When the rhodium interstitial (Rh_i) in gallium(III) nitride (charge +1, spin 1, about C3v symmetry, nucleus: Ga with 4 N at 1.92 to 1.94 Å, 4.12 Å from the atom with the most spin, mean of 3 alike) is calculated with HSE06 hybrid DFT, the quadrupole coupling eQVzz/h of ⁶⁹Ga is 5.15 MHz, the field-gradient asymmetry η is 0.10, the net spin on the atom (in its Voronoi cell) is 0.020 electrons, the net s spin on the atom (in its PAW sphere) is 0.008 electrons, the net p spin on the atom (in its PAW sphere) is 0.015 electrons and the net d spin on the atom (in its PAW sphere) is 0.001 electrons.

We ran DD-PBE0 on HSE06 geometries on the titanium-silicon pair (Ti_Ga–Si_Ga) in β-gallia (charge +1, spin 1/2, on the Ga site with 4 O at a mean 1.84 Å and the Ga site with 6 O at a mean 2.00 Å, about Cs symmetry, nucleus: Ga with 4 O at 1.83 to 1.87 Å, 3.46 Å from the atom with the most spin, mean of 2 alike) and found that its quadrupole coupling eQVzz/h of ⁶⁹Ga is 14.2 MHz and its net spin on the atom (in its Voronoi cell) is 0.000 electrons.

When the vacancy-gallium pair (Va_Al–Ga_Al) in alpha-aluminium oxide (charge -1, spin 1, about C1 symmetry, nucleus: Ga with 6 O at 1.81 to 2.19 Å, part of the defect, 6.56 Å from the atom with the most spin) is calculated with r2SCAN on HSE06 geometries, the quadrupole coupling eQVzz/h of ⁶⁹Ga is -17.2 MHz and the net spin on the atom (in its Voronoi cell) is 0.000 electrons.